DFT results

HSE06 ΔSCF on r2SCAN+rVV10 geometries run on clean m-HfO2(001), surface Hf atom (bonded to 6 O, and to O of the adsorbate; 1.1 Å below the adsorbate-free surface's top heavy atom) beside intact adsorbed acetylacetone (enol), surface coverage 0.95 nm⁻² (remark: its lab check passed, but had no case like this; the surface is metastable, as it has a lower form; at best metastable, as a reacted form is lower; a bond of the surface opens; less sure for a transition metal in a compound) finished: XPS chemical shift of Hf 4f7/2 from the substrate component = 0.15 eV